Simulation summary

Task: estimate the r²SCAN+rVV10 result for Ba₂SbBSe₅ (P1̄).
Answer: volume 31.0 Å³ per atom

Task: estimate the HSE06 result for Sr₂CdP₂ (Cmc2₁).
Answer: magnetic moment 0.00 μB per atom

Q: What does r²SCAN+rVV10 give for BaSr2SnSe4 (R-3m)?
A: The density is 4.99 g/cm³, the energy above competing phases is 64 meV/atom and the cohesive energy is 4.41 eV/atom.

Q: What does spin-polarised G0W0@r²SCAN (with PBEsol+U's spin-orbit coupling added) give for LiGaCr4O8 (F-43m)?
A: The splitting of the conduction edge between the spins by G0W0 from r2SCAN with spin-orbit coupling is 0.00 eV, the band gap by G0W0 from r2SCAN with spin-orbit coupling is 3.85 eV and the margin from the conduction edge up to the lowest empty d level by G0W0 from r2SCAN with spin-orbit coupling is 0.00 eV.

Task: estimate the r2SCAN result for MoRh5IrB3 (Cmc21).
Answer: magnetic moment 0.00 μB per atom

Task: estimate the r2SCAN result for CsHSO₃ (R3m).
Answer: density 3.53 g/cm³, energy above competing phases 85 meV/atom and cohesive energy 3.95 eV/atom

Task: estimate the r2SCAN result for 1144-type CsCaFe₄As₄.
Answer: magnetic moment 0.00 μB per atom

Q: What does r2SCAN give for Li2EuSiO4 (P3121)?
A: The magnetic moment is 0.88 μB per atom.